Calculations on amorphous 54.7ZnO–33.5SiO2–11.7In2O3 (mol%) with r2SCAN+rVV10 (remark: a learned potential made the glass) yield an optical dielectric constant of 3.40 and a static dielectric constant of 10.9.